Calculated properties

| formula | case | functional | remark | result |
|---|---|---|---|---|
| Ga-doped MgZnO2 (Pmc2₁), 12.5% Ga_Zn, 2.6×10²¹ cm⁻³ | ordered-alloy model without spin-orbit coupling, periodic arrangement of neutral dopant atoms, undoped bulk r2SCAN cell dimensions | TASK on r2SCAN geometries | not checked against measurements | doping shift ΔE_v of the lowest-energy component of the split VB edge -0.499 eV; spectral weight of the lowest VBM-derived level 8 %; doping-induced shift of the second-lowest sublevel of the split valence band edge -0.068 eV; spectral weight w of the second-lowest-lying state split from the VB edge 79 % |
| 3C polytype of SiC (F-43m) in which magnesium substitutes for 1.56% of the silicon atoms (7.6×10²⁰ dopants per cm³) | periodically doped with neutral impurities, r2SCAN cell parameters from before doping, excluding SOC | LAK on r2SCAN geometries | not checked against measurements; the valence band edge is ill-defined | shift of the lowest majority-spin VBM-derived level upon doping -0.224 eV; spectral wt. (lowest VB-edge sublevel, maj. spin) 27 %; doping-induced energy shift of the second-lowest VBM sublevel, majority spin 0.085 eV; spectral weight of the next-to-lowest majority-spin level formed by the splitting of the top of the valence band 71 % |
| 2H-MoSe2:Fe (P63/mmc, [Fe] = 6.7×10²⁰ cm⁻³, 4.17% of Mo sites) | bulk, supercell with neutral dopants, fixed undoped r2SCAN+rVV10 lattice, Wyckoff site symmetry mm2, spin-orbit coupling omitted | LAK on r2SCAN+rVV10 geometries | not checked against measurements; another form is close in energy, and other methods may prefer it | shift of the lowest majority-spin VBM-derived level upon doping -0.332 eV; spectral wt. (lowest VB-edge sublevel, maj. spin) 25 %; doping-induced energy shift of the second-lowest VBM sublevel, majority spin 0.044 eV; spectral weight of the next-to-lowest majority-spin level formed by the splitting of the top of the valence band 67 % |
| BAs (F-43m) with 6.25% of the B atoms replaced by Mg (2.3×10²¹ cm⁻³) | periodically doped with neutral impurities, r2SCAN cell parameters from before doping, excluding SOC | r2SCAN meta-GGA | not checked against measurements | doping shift ΔE_v of the lowest-energy component of the split VB edge -1.206 eV; spectral weight of the lowest VBM-derived level 18 %; doping-induced shift of the second-lowest sublevel of the split valence band edge 0.398 eV; spectral weight w of the second-lowest-lying state split from the VB edge 77 % |
| Al-doped MgZnO2 (Pmc2₁), 12.5% Al_Zn, 2.6×10²¹ cm⁻³ | ordered-alloy model without spin-orbit coupling, periodic arrangement of neutral dopant atoms, undoped bulk r2SCAN cell dimensions | LAK on r2SCAN geometries | not checked against measurements | doping shift ΔE_v of the lowest-energy component of the split VB edge -0.500 eV; spectral weight of the lowest VBM-derived level 11 %; doping-induced shift of the second-lowest sublevel of the split valence band edge -0.055 eV; spectral weight w of the second-lowest-lying state split from the VB edge 72 % |
| Ce_Zn-doped Zn2SnO4 (P4122) at 6.25% site fraction, 1.5×10²¹ Ce/cm³ | ordered neutral dopants, site CN = 4 (O neighbors), undoped-host lattice (r2SCAN), site sym. 2, w/o SOC | TASK on r2SCAN geometries | not checked against measurements | change in energy with doping of the lowest level split from the top of the valence band, for minority spin -0.181 eV; spectral weight of the lowest-lying minority-spin level derived from the valence-band edge 15 %; doping-induced valence-band-edge shift ΔE_v for the second-lowest split component (minority spin) -0.114 eV; spectral weight of the 2nd-lowest sublevel of the split VB edge for minority spin 19 %; minority-spin ΔE of the third-lowest split VBM level relative to the undoped VBM -0.043 eV; spectral weight, third-lowest split VBM level, minority spin 14 % |
| ZnO:Nb (P6_3mc, N_Nb = 5.9×10²⁰ cm⁻³, substitutional on 1.39% of the Zn sublattice) | periodic neutral doping, host r2SCAN lattice, single mirror plane at the site, without spin-orbit coupling | r2SCAN meta-GGA | not checked against measurements; another form is close in energy, and other methods may prefer it | shift of the lowest majority-spin VBM-derived level upon doping -0.296 eV; spectral wt. (lowest VB-edge sublevel, maj. spin) 16 %; doping-induced energy shift of the second-lowest VBM sublevel, majority spin 0.051 eV; spectral weight of the next-to-lowest majority-spin level formed by the splitting of the top of the valence band 74 % |
| 2H-MoSe2:Sn (P63/mmc, [Sn] = 6.7×10²⁰ cm⁻³, 4.17% of Mo sites) | bulk layered compound, periodic impurities in the neutral charge state, lattice vectors from r2SCAN+rVV10 before doping, SOC off | r2SCAN on r2SCAN+rVV10 geometries | not checked against measurements | change in energy with doping of the lowest level split from the top of the valence band, for minority spin -0.278 eV; spectral weight of the lowest-lying minority-spin level derived from the valence-band edge 22 %; doping-induced valence-band-edge shift ΔE_v for the second-lowest split component (minority spin) -0.047 eV; spectral weight of the 2nd-lowest sublevel of the split VB edge for minority spin 65 % |
| Mg-doped 3C-SiC (F-43m) with 3.12% of the Si sites substituted (1.5×10²¹ cm⁻³) | periodically doped with neutral impurities, r2SCAN cell parameters from before doping, excluding SOC | LAK on r2SCAN geometries | not checked against measurements; its carriers are neither clearly free nor bound; the valence band edge is ill-defined | change in energy with doping of the lowest level split from the top of the valence band, for minority spin -0.221 eV; spectral weight of the lowest-lying minority-spin level derived from the valence-band edge 62 %; doping-induced valence-band-edge shift ΔE_v for the second-lowest split component (minority spin) 0.624 eV; spectral weight of the 2nd-lowest sublevel of the split VB edge for minority spin 36 % |
| F-43m SiGe host with cadmium incorporated at 3.12% of the germanium lattice positions (7.3×10²⁰ cm⁻³) | ordered-alloy model without spin-orbit coupling, periodic arrangement of neutral dopant atoms, undoped bulk r2SCAN cell dimensions | TASK on r2SCAN geometries | not checked against measurements | doping shift ΔE_v of the lowest-energy component of the split VB edge -0.609 eV; spectral weight of the lowest VBM-derived level 26 %; doping-induced shift of the second-lowest sublevel of the split valence band edge 0.388 eV; spectral weight w of the second-lowest-lying state split from the VB edge 72 % |
| W_Sn-doped Zn2SnO4 (P4122) at 12.5% site fraction, 1.5×10²¹ W/cm³ | periodically doped with neutral impurities, r2SCAN cell parameters from before doping, excluding SOC | r2SCAN meta-GGA | not checked against measurements; dopant states pin the Fermi level, so the carrier count is an estimate | shift of the lowest majority-spin VBM-derived level upon doping -0.152 eV; spectral wt. (lowest VB-edge sublevel, maj. spin) 21 %; doping-induced energy shift of the second-lowest VBM sublevel, majority spin -0.006 eV; spectral weight of the next-to-lowest majority-spin level formed by the splitting of the top of the valence band 77 % |
| ZnTe (F-43m) with Sb on 6.25% of the Te sites (1.1×10²¹ cm⁻³) | periodic array of neutral dopants, at the undoped r2SCAN+rVV10 lattice, no spin-orbit coupling | HSE06 on r2SCAN geometries | not checked against measurements | doping shift ΔE_v of the lowest-energy component of the split VB edge -0.592 eV; spectral weight of the lowest VBM-derived level 12 %; doping-induced shift of the second-lowest sublevel of the split valence band edge 0.253 eV; spectral weight w of the second-lowest-lying state split from the VB edge 87 % |
| GaN (P63mc) with Hf on 1.39% of the Ga sites (6.1×10²⁰ cm⁻³) | periodic array of neutral dopants, at the undoped r2SCAN lattice, no spin-orbit coupling | TASK on r2SCAN geometries | not checked against measurements | doping shift ΔE_v of the lowest-energy component of the split VB edge -0.387 eV; spectral weight of the lowest VBM-derived level 8 %; doping-induced shift of the second-lowest sublevel of the split valence band edge -0.018 eV; spectral weight w of the second-lowest-lying state split from the VB edge 89 % |
| SiGe (F-43m) with Cd on 1.56% of the Ge sites (3.7×10²⁰ cm⁻³) | ordered alloy, periodic array of neutral dopants, at the undoped r2SCAN lattice, no spin-orbit coupling | r2SCAN meta-GGA | not checked against measurements; its carriers are neither clearly free nor bound; the valence band edge is ill-defined | doping shift ΔE_v of the lowest-energy component of the split VB edge -0.288 eV; spectral weight of the lowest VBM-derived level 37 %; doping-induced shift of the second-lowest sublevel of the split valence band edge 0.270 eV; spectral weight w of the second-lowest-lying state split from the VB edge 61 % |
| GaN (P63mc) at a doping level of 2.7×10²¹ cm⁻³ (6.25% substitution of N by Sb) | periodically doped with neutral impurities, r2SCAN cell parameters from before doping, excluding SOC | HSE06 on r2SCAN geometries | not checked against measurements; the valence band edge is ill-defined | doping shift ΔE_v of the lowest-energy component of the split VB edge -0.220 eV; spectral weight of the lowest VBM-derived level 65 %; doping-induced shift of the second-lowest sublevel of the split valence band edge 2.306 eV; spectral weight w of the second-lowest-lying state split from the VB edge 17 % |
| Fd-3m Ge with [Ti_Ge] = 1.4×10²¹ cm⁻³ (3.12% of lattice sites) | periodic charge-neutral doping, pristine r2SCAN lattice constants, SOC not included, using the L-valley conduction band edge | LAK on r2SCAN geometries | not checked against measurements | doping shift ΔE_v of the lowest-energy component of the split VB edge -0.277 eV; spectral weight of the lowest VBM-derived level 79 %; doping-induced shift of the second-lowest sublevel of the split valence band edge 1.953 eV; spectral weight w of the second-lowest-lying state split from the VB edge 12 % |
| beryllium-doped 4H-SiC (P6_3mc) containing 3.0×10²¹ cm⁻³ of substitutional Be_Si (6.25% of that sublattice) | ordered array of neutral impurities on hexagonal (h) sites, 4 nearest-neighbor C, pure host's r2SCAN lattice, local symmetry 3m, spin-orbit coupling neglected | r2SCAN meta-GGA | not checked against measurements; another form is close in energy, and other methods may prefer it; its carriers are neither clearly free nor bound; the valence band edge is ill-defined | change in energy with doping of the lowest level split from the top of the valence band, for minority spin -0.239 eV; spectral weight of the lowest-lying minority-spin level derived from the valence-band edge 48 %; doping-induced valence-band-edge shift ΔE_v for the second-lowest split component (minority spin) 0.672 eV; spectral weight of the 2nd-lowest sublevel of the split VB edge for minority spin 49 % |
| F-43m GaAs host with chlorine incorporated at 3.12% of the arsenic lattice positions (6.9×10²⁰ cm⁻³) | ordered neutral dopants, lattice constants fixed at pristine r2SCAN values, dopant site symmetry mm2, SOC neglected | r2SCAN meta-GGA | not checked against measurements | doping shift ΔE_v of the lowest-energy component of the split VB edge -0.117 eV; spectral weight of the lowest VBM-derived level 58 %; doping-induced shift of the second-lowest sublevel of the split valence band edge 0.043 eV; spectral weight w of the second-lowest-lying state split from the VB edge 29 % |
| Si_Ti-doped TiO2 anatase (I41/amd) at 1.56% Ti-site occupancy (4.6×10^20 cm^-3) | periodically doped with neutral impurities, r2SCAN cell parameters from before doping, excluding SOC | TASK on r2SCAN geometries | not checked against measurements | doping shift ΔE_v of the lowest-energy component of the split VB edge -0.033 eV; spectral weight of the lowest VBM-derived level 49 %; doping-induced shift of the second-lowest sublevel of the split valence band edge 0.076 eV; spectral weight w of the second-lowest-lying state split from the VB edge 46 % |
| Zn-doped 3C-SiC (F-43m) with 6.25% of the Si sites substituted (3.0×10²¹ cm⁻³) | periodically doped with neutral impurities, r2SCAN cell parameters from before doping, excluding SOC | HSE06 on r2SCAN geometries | not checked against measurements; its carriers are neither clearly free nor bound; the valence band edge is ill-defined | change in energy with doping of the lowest level split from the top of the valence band, for minority spin -0.407 eV; spectral weight of the lowest-lying minority-spin level derived from the valence-band edge 51 %; doping-induced valence-band-edge shift ΔE_v for the second-lowest split component (minority spin) 1.082 eV; spectral weight of the 2nd-lowest sublevel of the split VB edge for minority spin 43 % |
| Ti-doped 3C-SiC (F-43m) with 6.25% of the C sites substituted (3.0×10²¹ cm⁻³) | periodic impurity array (q = 0), undoped r2SCAN latt. params., site sym. 3m, w/o SOC | r2SCAN meta-GGA | not checked against measurements; the valence band edge is ill-defined | doping shift ΔE_v of the lowest-energy component of the split VB edge -0.509 eV; spectral weight of the lowest VBM-derived level 38 %; doping-induced shift of the second-lowest sublevel of the split valence band edge -0.468 eV; spectral weight w of the second-lowest-lying state split from the VB edge 22 %; ΔE on doping of the third-lowest level into which the VB edge splits 1.081 eV; spectral weight of the third-lowest VBM-derived level 22 % |
| InGaZnO4 (R3m) with P on 11.1% of the Zn sites (1.4×10²¹ cm⁻³) | crystal with Ga and Zn in separate layers, periodic array of neutral dopants, at the undoped r2SCAN lattice, site symmetry m, no spin-orbit coupling | HSE06 on r2SCAN geometries | not checked against measurements; the host is distorted throughout the cell; another form is close in energy, and other methods may prefer it; the valence band edge is ill-defined | doping shift ΔE_v of the lowest-energy component of the split VB edge -0.357 eV; spectral weight of the lowest VBM-derived level 8 %; doping-induced shift of the second-lowest sublevel of the split valence band edge -0.207 eV; spectral weight w of the second-lowest-lying state split from the VB edge 17 %; ΔE on doping of the third-lowest level into which the VB edge splits 0.072 eV; spectral weight of the third-lowest VBM-derived level 18 % |